Computed values

## amorphous SiO₂ after drying, with 1.4 free OH/nm² and exposed, strained Si centers, surface O atom (bonded to Si, and to W of the adsorbate; 0.8 Å below the adsorbate-free surface's top heavy atom) beside reacted WF6 (split into F5W (on O) and F (on Si)), adsorption density 0.69 nm⁻²
PBEsol ΔSCF on r²SCAN+rVV10 geometries results
remark: its lab check passed, but had no case like this; one small patch, and a learned potential made the glass; the surface is metastable, as it has a lower form; other products may be lower
core-level O 1s binding energy (from the vacuum level of the adsorbate-free surface, calibrated to one measured line): 538.52 eV
core-level O 1s binding-energy shift (relative to the substrate's own line): 0.35 eV

## clean m-HfO₂(1̄11), surface O atom (bonded to 2 Hf, and to Si of the adsorbate; 0.1 Å above the adsorbate-free surface's top heavy atom) beside reacted SiH3(NiPr2) (split into C6H16NSi (on O) and H (on Hf)), adsorption density 0.76 nm⁻²
PBEsol ΔSCF on r²SCAN+rVV10 geometries results
remark: its lab check passed, but had no case like this; other products may be lower
core-level O 1s binding energy (from the vacuum level of the adsorbate-free surface, calibrated to one measured line): 536.56 eV
core-level O 1s binding-energy shift (relative to the substrate's own line): 0.91 eV

## hydroxylated α-Al₂O₃(0001) surface with 15.3 bridging OH groups per nm², O atom (in C2H6AlO3; bonded to C and O; accepting an H bond from O) of the adsorbed product of the step O-AlMe2* + O3 → O-AlMe(OOOMe)* (earlier: AlMe3 monomer binds at O-H and loses Me as CH4), adsorption density 0.73 nm⁻²
PBEsol ΔSCF on r²SCAN+rVV10 geometries results
remark: its lab check passed, but had no case like this; the product may have lower forms; less sure, as electrons probably drifted into a level that the hole pulls down
core-level O 1s binding energy (from the vacuum level of the adsorbate-free surface, calibrated to one measured line): 537.62 eV
core-level O 1s binding-energy shift (relative to the substrate's own line): 3.28 eV

## TaN(001)/a-HfO₂/TaN(001) stack with 4.8 extra O atoms per nm², added O atom (bonded to 1 Ta at 1.99 Å and 2 Hf at 2.03 to 2.17 Å; 2.2 Å into the amorphous HfO2 from the electrode's outer plane) at interstitial O (2.2 Å into the amorphous HfO2 from the electrode's outer plane) in a stack
r²SCAN ΔSCF results
remark: atoms' shifts narrowly missed their lab check; one small model of the interface; the stack has a lower, rebuilt form; the oxide's binding energies are probably too high
core-level O 1s binding energy (from the Fermi level, calibrated to one measured line): 530.32 eV

## amorphous InGaZnO₄ with 6.9 OH groups/nm², surface O atom (bonded to Ga and In, and to Zn of the adsorbate; 0.4 Å below the adsorbate-free surface's top heavy atom) beside the adsorbed product of the step O-H* + ZnEt2 → O-ZnEt* + C2H6, adsorption density 0.86 nm⁻²
PBEsol ΔSCF on r²SCAN+rVV10 geometries results
remark: its lab check passed, but had no case like this; one small patch, and a learned potential made the glass; the surface is metastable, as it has a lower form; the product may have lower forms
core-level O 1s binding energy (from the vacuum level of the adsorbate-free surface, calibrated to one measured line): 535.25 eV
core-level O 1s binding-energy shift (relative to the substrate's own line): 0.60 eV